Computed values

Ni$_{7}$Zn$_{3}$ in C2/m, ferromagnetic configuration | r2SCAN (remark: doubtful) | formation energy per atom: -0.13 eV atom⁻¹
K$_{2}$SiAsP in Ima2 | PBEsol | formation energy per atom: -0.47 eV atom⁻¹
Ba$_{3}$Ta$_{2}$CrO$_{9}$ in P$\bar{3}$m1 | PBEsol | formation energy per atom: -2.92 eV atom⁻¹
AsS$_{2}$ in P2$_{1}$ | LDA (remark: doubtful: it includes the strain energy of another functional's geometry) | formation energy per atom: -0.17 eV atom⁻¹
LiAgCrO$_{4}$ in I$\bar{4}$ | PBEsol | formation energy per atom: -1.57 eV atom⁻¹
LaPd$_{4}$Al$_{3}$ in C2/m | HSE06 (remark: doubtful: it includes the strain energy of another functional's geometry) | formation energy per atom: -1.04 eV atom⁻¹
Ti$_{4}$Ir$_{2}$Si$_{3}$Ge in Cm | PBEsol | formation energy per atom: -0.90 eV atom⁻¹
BaSiCl$_{6}$ in Fm$\bar{3}$m | HSE06 | formation energy per atom: -1.59 eV atom⁻¹
Si$_{2}$CO$_{6}$ in C222 | PBEsol | formation energy per atom: -2.18 eV atom⁻¹
MgTaRu$_{2}$ in Fm$\bar{3}$m | vdW-DF3-opt2 | formation energy per atom: -0.32 eV atom⁻¹
BaRh3Cd2 in P6/mmm | r2SCAN-L (remark: doubtful: it includes the strain energy of another functional's geometry) | formation energy per atom: -0.15 eV atom⁻¹
Al4GaAs5 in I-4 | PBEsol+D3 | formation energy per atom: -0.42 eV atom⁻¹
SrNi2Pb2 in I4/mmm | PBEsol | formation energy per atom: -0.14 eV atom⁻¹
In3PAs2 in P4/mmm | r2SCAN | formation energy per atom: 0.23 eV atom⁻¹
W$_{2}$MoVTe$_{8}$ in P3m1 | r2SCAN+rVV10 | formation energy per atom: -0.22 eV atom⁻¹
LaPdAs in P$\bar{6}$m2 | r2SCAN | formation energy per atom: -1.40 eV atom⁻¹
In$_{2}$AsPS$_{6}$ in Pmmn | PET-OMAD-S (machine-learned potential) | formation energy per atom: -0.14 eV atom⁻¹
TiPtGeSi in Pmn2$_{1}$ | optPBE-vdW | formation energy per atom: -0.42 eV atom⁻¹
PdAu$_{6}$In in I4/mmm | PET-OMat-S (machine-learned potential) | formation energy per atom: -0.15 eV atom⁻¹
Ag$_{2}$Al$_{2}$SeS$_{3}$ in C2 | HSE06 | formation energy per atom: -0.86 eV atom⁻¹
ZrRuSb in P31m | rSCAN (remark: doubtful: it includes the strain energy of another functional's geometry) | formation energy per atom: -0.64 eV atom⁻¹
MnFeCo$_{2}$Ni$_{4}$ in Pmm2 | PBEsol | formation energy per atom: -0.04 eV atom⁻¹
MgAl$_{2}$Se$_{4}$ in R$\bar{3}$m | rev-vdW-DF2 | formation energy per atom: -0.99 eV atom⁻¹
Mg$_{2}$Zr$_{2}$PdPtIn$_{2}$ in P$\bar{4}$m2 | LDA (remark: doubtful: it includes the strain energy of another functional's geometry) | formation energy per atom: -0.52 eV atom⁻¹